First-principles data

[r2SCAN+rVV10] CF₃COOH(ads) on bare monoclinic-phase WO₃(001), adsorbed as the whole molecule, 0.92 per square nanometre: net Bader charge on the adsorbate = 0.02 e, vacuum level shift on adsorption = -0.26 eV
[ωB97M-V//ωB97X-D3(BJ)] gaseous Ge(SiH3)⁻, anion of: (silyl)germanium: ground-state spin multiplicity = 3
[r2SCAN-D4//ωB97X-D3(BJ)] the gas-phase dissociative ionization e⁻ + OsMe3 → OsMe2⁺ + CH3 + 2 e⁻ (remark: not checked against measurements): thermochemical threshold energy at 0 K = 9.98 eV
[HSE06-D3(BJ)//r2SCAN+rVV10] otherwise H-covered Si(001)-2×1, reaction SiHCl3(g) → SiHCl2* + Cl* (dissociative adsorption; SiHCl2 goes to the Ge atom and Cl to the Si atom) at neighbouring atoms of two dimers in one row (bare Si and bare Ge), 2.36 nm² cell (remark: r2SCAN+rVV10 missed its lab check on barriers): activation barrier (from the adsorbed state) = 0.24 eV, transition-state energy (relative to the separated reactants) = -0.35 eV, reverse barrier = 2.20 eV, overall barrier (largest rise from any state to a later one) = 0.24 eV